Calculations on polar orthorhombic (Pca21) HfO2 with Gd on 6.25% of the cation sites and Nb on 6.25% of the cation sites (stress-free, one quasi-random Hf28Gd2Nb2O64 cell) with DFT-LDA (remark: not checked against measurements) yield a B_VRH of 230 GPa and a shear modulus (Voigt–Reuss–Hill average) of 114 GPa.

Calculations on the reaction C3H9Si* + H2O → C3H10OSi + H* at a full inhibitor layer of hexamethyldisilazane (bound by SiMe3(NHSiMe3) + H* → SiC3H9* + SiC3H11N; 2.5 per nm²) on amorphous HfO2 film surface with an areal OH density of 6.7/nm² (A = 1.19 nm², P = 10 Pa) with transition-state theory on ωB97M-V//r²SCAN+rVV10 (remark: r2SCAN+rVV10 missed its lab check on layers' densities and losses; one patch of a glass that a learned potential made; with estimated vibrations) yield a lg(r_net / s⁻¹) per site, competing pathways excluded, T = 150 °C of -13.8, a lg(r_net / s⁻¹) per site, competing pathways excluded, T = 250 °C of -11.0, a lg(r_net / s⁻¹) per site, competing pathways excluded, T = 350 °C of -9.2 and a lg(r_net / s⁻¹) per site, competing pathways excluded, T = 450 °C of -7.9.

Calculations on one Ti atom on a substrate-free 1T-PtS2 single layer with an isolated S vacancy in the upper atomic plane of S (adsorbed from above, 47-atom sheet supercell) with HSE06+rVV10 on r²SCAN+rVV10 geometries yield an absolute HOMO level on the vacuum scale, atom side of -6.51 eV and a lowest unoccupied level relative to vacuum on the atom side of -4.14 eV.

Calculations on a Ga atom (bonded to 5 O; 3.57 Å from the defect) at an O vacancy (charge 0; the missing O was bonded to 3 Ga; nearest metals Ga at 1.6 Å, Ga at 1.7 Å, Ga at 2.4 Å, Ga at 2.8 Å and Ga at 3.2 Å) in amorphous indium gallium zinc oxide with an atomic ratio of In:Ga:Zn = 1:4:1 with r2SCAN meta-GGA (remark: such values missed their lab check; a learned potential made the glass) yield a C_Q(⁷¹Ga) of 8.4 MHz and a quadrupolar asymmetry parameter ηQ of 0.27.

Calculations on the band of the bend of SiH bonded to three Si (2 modes per cell) at the reacting site after the step GeH4(g) → GeH3* + H* (at the two atoms of one dimer (bare Si and bare Si)) on Si(001)-2×1 surface without adsorbates (cell covering 2.4 square nanometres) with r²SCAN+rVV10 (remark: not checked against measurements; this method's intensities are noisy on Si and Ge, and weak ones by twofold or more; the product may have lower forms) yield an IIR per cell (E ⊥ surface) of 0.2 km/mol.

With r²SCAN+rVV10, we obtain for AlH3(NMe3) adsorbed on Ru(0001), with a full layer of H in fcc hollows (molecular adsorption, coverage 0.99 nm⁻²) a total Bader charge summed over the adsorbate atoms, net of nuclear charge of 0.66 e and a work function change upon adsorption of -1.77 eV.

Calculations on an As substitutional on Si next to a N substitutional on O in low quartz (silica) (charge -1, spin 1/2, about C1 symmetry, nucleus: N with 1 Si at 1.64 Å and 1 As at 1.70 Å, part of the defect, 1.7 Å from the atom with the most spin) with HSE06 hybrid DFT (remark: this charge is never the stable one) yield a ¹⁴N principal hyperfine coupling constant (smallest in magnitude) of 2.25 MHz, a ¹⁴N principal hyperfine coupling constant (middle by magnitude) of 2.64 MHz, a ¹⁴N HFC tensor principal value of greatest magnitude of 20.9 MHz and a core-polarization contribution to the ¹⁴N isotropic hyperfine coupling constant of -5.44 MHz.

With transition-state theory on optB88-vdW//r²SCAN+rVV10 (no better than guessing on published processes), we obtain for the initial uptake of (1-ethyl-1,4-cyclohexadiene)(ethylbenzene)ruthenium with no inhibitor on bare Mo(110) vs. a-SiO2 (4.1 OH/nm²) (at 10 Pa precursor) (remark: r2SCAN+rVV10 missed its lab check on sticking probabilities; first steps on ideal surfaces, not a film's selectivity; one patch of a glass that a learned potential made; the reference surface relaxed to a lower form; the slab has a lower form; this approach missed its lab check on selectivity; uptake on Mo(110) may be too high; uptake on SiO2 is rough) a log10 of the uptake rate ratio of Mo(110) to SiO2 at 150 °C of 0.9.

Calculations on an O atom (neighbours Ga at 1.84 Å (which has 4 O), In at 2.10 Å (4 O), In at 2.15 Å (6 O); 2.65 Å from the defect) at an O vacancy (charge 0; the missing O was bonded to 1 In, 1 Ga and 2 Zn; nearest metals Zn at 2.1 Å, Ga at 2.2 Å, In at 2.3 Å, Zn at 2.4 Å and Zn at 3.0 Å) in low-density amorphous structure of InGaZnO4 at 4.75 grams per cubic centimetre with HSE06 on r²SCAN geometries (remark: such values missed their lab check; a learned potential made the glass) yield a NQCC C_Q for ¹⁷O of 5.15 MHz and a quadrupolar asymmetry parameter ηQ of 0.24.

With r²SCAN+rVV10//rev-vdW-DF2, we obtain for C2H5(ads) → C2H4(ads) + H(ads) on Si-terminated C54-phase TiSi2(111) (remark: the same calculation in rev-vdW-DF2 missed its lab check) a forward barrier Ea,fwd, referenced to the adsorbed reactant of 1.46 eV.

Calculations on O vacancy with added N near the amorphous HfO2/amorphous In2O3 interface (distance from interface 1 into the amorphous HfO2: 1.0 Å) with r2SCAN meta-GGA (remark: one site in one model; includes a wider rearrangement of the stack; the same calculation in HSE06 missed its lab check) yield a trap energy ET − EV for the +4/+2 transition, with respect to the a-In2O3 valence band of 1.01 eV and a trap energy ET − EV for the +2/-1 transition, with respect to the a-In2O3 valence band of 1.02 eV.

Calculations on the Cl interstitial in molybdenum [#229] (most favorable position, Cl 4-fold coordinated by Mo) with r2SCAN meta-GGA yield a minimum Cl-Mo distance of 2.17 Å and a shortest distance from Cl to any Mo site of the undistorted host lattice of 1.76 Å.